DFT results

| formula | symmetry | case | theory | remark | result |
|---|---|---|---|---|---|
| polar orthorhombic (Pca21) Hf0.5Zr0.5O2 | - | (111) film at +3% biaxial strain, one quasi-random Hf16Zr16O64 cell, single domain, axis 1 the long one and 3 along the polarization as counted from fluorite | GGA-PBEsol | not checked against measurements | elastic stiffness C44 74 GPa; elastic stiffness C55 46 GPa; elastic stiffness C66 93 GPa |
| amorphous SiO2 with 4.1 Si-CH3 per nm² | - | C atom (bonded to H, O and 2 C) of intact adsorbed AlMe2(OiPr), coverage 0.69 per nm² | PBEsol ΔSCF on r²SCAN+rVV10 geometries | its lab check passed, but had no case like this; one small patch, and a learned potential made the glass | C 1s binding energy (referenced to the vacuum level of the adsorbate-free surface, calibrated to one measured line) 291.67 eV |
| aqueous cleavage of the Si-C bond of Si(OH)3-CH2OH (a cluster model of a low-k film, as made or after a plasma) by F⁻ | - | with 3 extra explicit water molecules and 1 M etchant, via an associative route | LC-ωPBE-D3(BJ)/SMD//B3LYP-D4 | this method missed its lab check | ΔG(separated reactants → reactant complex) at 25 °C 18.6 kJ mol⁻¹; Gibbs free energy of the first transition state (Si-F bond formation) relative to the separated reactants at 25 °C 45.7 kJ mol⁻¹; free energy ΔG of the reaction intermediate referenced to infinitely separated reactants (adduct, 25 °C) 32.2 kJ mol⁻¹; Gibbs energy at 25 °C of the second transition state, where the Si–C bond is cleaved and hydrogen is transferred, referenced to infinitely separated reactants 157.6 kJ mol⁻¹; ΔG_PC relative to isolated reactants (T = 25 °C) -75.0 kJ mol⁻¹ |
| an interstitial O2 molecule in amorphous In-Ga oxide (In:Ga = 2:1) | - | at a site beside a void where it rests at charge 0 as a triplet O2 molecule, with O bonded to In at 2.62 Å, and O bonded to no metal | DD-PBE0 | a learned potential made the glass; not checked against measurements, and a related check on crystals missed; one site in one model | (0/2−) level's depth below the conduction band minimum 0.72 eV; (0/−) level's depth below the conduction band minimum 0.89 eV; (−/2−) level's depth below the conduction band minimum 0.55 eV |
| Ge in place of one Ti atom 1.8 Å below the Si-terminated C54-TiSi2(111) surface | - | axes a < b < c, Ge relaxes off the site | BEEF-vdW on rescaled rev-vdW-DF2 geometries | the same calculation in rev-vdW-DF2 missed its lab check on pure metals; the clean surface is partly reconstructed | Ge_Ti defect formation energy with chemical potentials from solid Ge and solid Ti 3.00 eV; solute segregation energy (zero at the corresponding site 4.7 Å deep, negative where this site is more stable) -1.39 eV |
| pristine TiN(100) | - | MoCl5 adsorbed on a full inhibitor layer of trimethoxy(phenyl)silane (bound by SiPh(OMe)3 → SiC8H11O2* + CH3O*; 1.1 per nm²), less one molecule per cell,, 1.78 nm² supercell | optB88-vdW//r²SCAN+rVV10 | not checked against measurements | E_ads of the molecule (negative = bound) -6.48 eV |
| 2H-tungsten disulphide | P6₃/mmc, #194 | gadolinium incorporated on the tungsten sublattice | G₀W₀@r²SCAN + r²SCAN+rVV10 relaxation energies | the carriers may be the host's own; not converged with the cell's size; a doubtful quasiparticle; not checked against measurements; 4f levels left out | (0/−) level relative to the valence band maximum 0.20 eV |
| adsorbed GeH₄ on hydroxylated hexagonal-phase La₂O₃(0001) with a hydroxyl density of 10.0 OH nm⁻² | - | associative (non-dissociative) adsorption at 0.83 nm⁻² | RPBE-D3//r²SCAN+rVV10 | not checked against measurements; one of several forms of this termination; the surface is metastable, as it has a lower form | adsorption energy, defined as E(adsorbate/surface) − E(surface) − E(free adsorbate) -0.32 eV |
| amorphous In-Ga-Zn oxide (In:Ga:Zn = 4:2:3) | - | O atom (bonded to 2 In and 1 Ga; 2.88 Å from the defect) at an O vacancy holding one H (charge -1; as H on metal; the missing O was bonded to 3 In; nearest metals In at 1.4 Å, In at 2.1 Å, In at 2.3 Å, Zn at 2.9 Å and Zn at 3.3 Å) | r²SCAN | not checked against measurements; a learned potential made the glass; it may ionize in a larger cell; metals trap two of the electrons, and in HSE06 such forms are almost never as stable as charge +1; without the cell's charged background, about 0.2 eV higher per unit of positive charge; with the core hole its sign may differ | initial-state O 1s core-level shift (CLS) from the mean O binding energy in the defect-free film -0.15 eV; O 1s binding energy shift without final-state effects, relative to the same atom in the absence of the defect -0.27 eV |
| gaseous ReOF2⁻ | - | triplet, anion of: difluorooxorhenium | B2GP-PLYP-D3(BJ)//ωB97X-D3(BJ) | a ground state's spin is unsure | electronic energy difference (singlet minus triplet) -0.06 eV |
| LaCuSn | P6₃/mmc, #194 | r2SCAN-optimized geometry | LAK + Boltzmann transport with a constant relaxation time | the same calculation in r2SCAN missed its lab check on Hall coefficients for a constant mean free path; the mean Hall coefficient's sign depends on the scattering that is assumed; so anisotropic that a polycrystal's value can lie far from the mean | ordinary R_H at 295 K (H ∥ a, low-field limit, negative if electron-like) 25.9 ×10⁻¹⁰ m³/C; low-field ordinary R_H (295 K, H ∥ c) 29.3 ×10⁻¹⁰ m³/C; directionally averaged low-field Hall coefficient R_0 at T = 295 K 27.0 ×10⁻¹⁰ m³/C |
| gaseous NbO(OH)⁺ | - | doublet, cation of: hydroxooxoniobium | ωB97X-D3(BJ) | - | vibrational zero-point energy 0.433 eV |
| reaction of Hf(OH)₃(OAl(OH)₂(H₂O)) with H₂O₂ in water to yield Hf(OH)₃(OOH) and Al(OH)₃(H₂O) | - | un-ionized molecules at 1 M in pure water, without explicit solvation | LC-ωPBE-D3(BJ)/SMD//B3LYP-D4 | checked against only a few measurements | ΔG at 25 °C 16.6 kJ mol⁻¹ |
| InGaZnO₄ in the R3m structure with 25% Hf occupancy of the Zn positions (dopant density 3.1×10²¹ cm⁻³) | - | crystalline, Ga and Zn in distinct layers, ordered neutral dopants, lattice constants fixed at pristine r2SCAN values, SOC neglected | TASK on r²SCAN geometries | the same calculation in HSE06 missed its lab check | free-carrier optical mass for light polarised along c (rigid-band host, equal electron concentration) 1.10 m_0; Drude effective mass transverse to the c axis of the dopant-free host with the same number of electrons in rigid bands 0.684 m_0 |
| amorphous In-Ga-Zn-O (In:Ga:Zn = 10:1:1) | - | O atom (bonded to 4 In; 2.78 Å from the defect) at an O vacancy holding one H (charge +1; as H on metal; the missing O was bonded to 4 In; nearest metals In at 2.1 Å, In at 2.2 Å, In at 2.3 Å, In at 2.6 Å and In at 3.5 Å) | r²SCAN | such values missed their lab check; a learned potential made the glass | ¹⁷O quadrupolar coupling constant C_Q 1.87 MHz; η_Q 0.80 |
| reaction Al(C₂H₅)₃F* + RuF₄* → Al(C₂H₅)₂F* + Ru(C₂H₅)F₄* on the Al-terminated RuAl(100) surface | - | - | RPBE//rev-vdW-DF2 | the barrier may be too low, as DFT didn't follow the whole path | E_a relative to separately adsorbed reactants 1.23 eV |